compound	case	theory	remark	E_th (thermochemical, 0 K) [eV]
gas-phase electron–WO₂H collision process yielding the WO₂⁺ fragment ion, a neutral H atom and 2 free electrons	-	PBE0-D3(BJ)//ωB97X-D3(BJ)	not checked against measurements	11.99
the gas-phase dissociative ionization e⁻ + AcOH → CH2C(O)OH + H⁺ + 2 e⁻	parent molecule: acetic acid	PBE0-D3(BJ)//ωB97X-D3(BJ)	-	17.68
gas-phase ion-pair formation e⁻ + Ir(allyl)2 → Ir(allyl)⁺ + allyl⁻ + e⁻	-	CCSD(T)//ωB97X-D3(BJ)	not checked against measurements	10.19
electron-impact production of Cl⁺ from gaseous TiCl with neutral Ti and 2 free electrons in the final state	-	ωB97M-V//ωB97X-D3(BJ)	not checked against measurements; a ground state's spin is unsure	17.32